Simulation summary

monoclinic ZrO2, argon interstitial | r2SCAN with HSE06 band edges (remark: the carriers may be the host's own; a lower state may be missing) | most positive stable charge 2 e | lowest charge state that is stable -1 e
isolated neutral Mn–Cs diatomic system, zero of energy at infinitely separated atoms, lowest electronic state obtained | scalar-relativistic LDA (remark: not checked against measurements) | interaction energy ΔE_int at 2.2 Å 0.745 eV | interaction energy ΔE_int at 2.4 Å 0.145 eV | interaction energy ΔE_int at 2.6 Å -0.211 eV | interaction energy ΔE_int at 2.8 Å -0.421 eV | interaction energy ΔE_int at 3 Å -0.519 eV | interaction energy ΔE_int at 3.25 Å -0.571 eV